Simulation summary

- ScCoFeGe₂ in No. 119, (100) face, slab thickness = 3.9 Å: DFT (r2SCAN) (remark: doubtful) E_vac − E_F 4.41 eV
- Fe₂NiTe₂, point defect Ga_Fe in a sheet, on 1 of 8 sublattice sites: DFT (r2SCAN) (remark: doubtful) E_vac − E_F 4.21 eV
- ordered Hf₀.₈Zr₀.₂S₁.₆Te₀.₄, point defect P_S (site 2 of 4) in a sheet, on 1 of 24 sublattice sites: hybrid DFT (HSE06) (remark: doubtful) E_vac − E_F 5.76 eV
- PdNiCu2 in R-3m, (11-20) surface, 3.9 Å film: v2-sregTM E_vac − E_F 4.66 eV